[r2SCAN with hybrid band edges] amorphous Ba2P2O7 on GaN (remark: a learned potential made the glass; this method failed a lab check: barrier for electrons): conduction band discontinuity (Ba2P2O7 relative to GaN) = 2.40 eV
[r2SCAN+rVV10 with HSE06 band edges] Co(0001) [P6_3/mmc] contact to MoTe2(0001) [P6_3/mmc] (remark: this method failed a lab check: a barrier's change between two metals on one substrate): electron barrier height = 0.418 eV, hole barrier height = 0.791 eV
[r2SCAN+rVV10 with HSE06 band edges] Na(110)/ZrO2(−111) (baddeleyite type) interface: electron barrier height = 0.448 eV
[r2SCAN+rVV10 with HSE06 band edges] Ir(001)/BaO-terminated cubic perovskite-type BaZrO3(001) interface: electron barrier height = 1.77 eV